Calculated properties

* vapor-phase ligand metathesis of CrO2Cl2 with AlH3 giving CrH(O)2Cl and AlH2Cl: ωB97X-D3(BJ) (remark: a species has a lower, rearranged form) Cr-H distance (new bond in the first product) 1.55 Å, Cr-H Mayer bond order (new bond in the first product) 0.83, Hirshfeld charge on the Cr in the first product 0.69 e